Simulation summary

HSE06 + spin-orbit coupling predicts that electrons in the conduction band of ordered In0.5Al0.5As (R3m) has a thermopower S with 1e+18 carriers/cm³ at 900 K of -382 μV K⁻¹, a thermopower S with 1e+19 carriers/cm³ at 900 K of -220 μV K⁻¹ and a thermopower S with 1e+20 carriers/cm³ at 900 K of -155 μV K⁻¹.
r2SCAN + spin-orbit coupling predicts that CsMo3Se3 (P6_3/m) (remark: The undoped crystal's own electrons and holes change the coefficient by 10 μV/K or more up to 10²⁰ per cm³ at 300 K, up to 10²⁰ at 600 K and up to 10²⁰ at 900 K, and the second set's often at heavier doping and lower temperature too. Those values, of which some even have their sign reversed, hang on the gap, and on giving electrons and holes the same relaxation time. r2SCAN usually makes a gap too narrow. HSE06 gives these bands a gap of 0.02 eV) has an intrinsic conductivity per unit relaxation time (σ/τ) at room temperature of 54 ×10¹⁸ per Ω m s, an intrinsic conductivity per unit relaxation time (σ/τ) at T = 600 K of 63 ×10¹⁸ per Ω m s and an intrinsic conductivity per unit relaxation time (σ/τ) at T = 900 K of 64 ×10¹⁸ per Ω m s.
DFT (r2SCAN) gives GaPO3Se (P1) a powder SHG coefficient of 3.02 pm/V, a largest nonlinear optical coefficient d with fundamental and second harmonic polarised in the same direction of 6.05 pm/V and a nonlinear optical Miller delta δM of 0.281 pm/V.
r2SCAN+U predicts that MgAl2VO6 (P1) (remark: without LO-TO splitting) has a maximum zone-center phonon frequency (no LO-TO splitting) of 733 cm^-1.
HSE06 + spin-orbit coupling predicts that electrons in the conduction band of C4H18Cl6Hg3N2O2S2 (P-1) has a maximum S²σ/τ at room temperature of 4.8 ×10¹⁰ W/(m K² s), a maximum S²σ/τ at 600 K of 10 ×10¹⁰ W/(m K² s) and a maximum S²σ/τ at 900 K of 12 ×10¹⁰ W/(m K² s).
DFT (r2SCAN) gives Sr5V3O13 (P6_3/m) a specific heat capacity at constant volume cV (T = 298 K) of 0.510 J g⁻¹ K⁻¹.
DFT (r2SCAN) gives the Rb 3d level in Rb2Hg3Te4 (Pbcn) (reference: rubidium, in space group 229) a core-level binding energy referenced to the VBM of 110.13 eV, a core-level shift of -1.87 eV, an initial-state component of the XPS chemical shift of -2.54 eV and a BE shift due to core-hole screening of 0.68 eV.
HSE06 + spin-orbit coupling gives electrons in double perovskite Sr2AlTaO6 (Fm-3m) a thermopower S with 1e+18 carriers/cm³ at 600 K of -654 μV K⁻¹, a thermopower S with 1e+19 carriers/cm³ at 600 K of -456 μV K⁻¹, a thermopower S with 1e+20 carriers/cm³ at 600 K of -265 μV K⁻¹ and a thermopower S with 1e+21 carriers/cm³ at 600 K of -114 μV K⁻¹.